Crystal, Symmetry, Case, Theory, Electronic density of states near the Fermi level (within about 0.4 eV) [states/eV per atom]
trigonal AgAl5, "P3m1, No. 156", "neutral native Al interstitial (Al_i), supercell of 48 atoms", r²SCAN, 0.355
rhombohedral As10Te3, "R-3m, No. 166", "neutral native As interstitial (As_i), supercell of 52 atoms", LDA, 0.275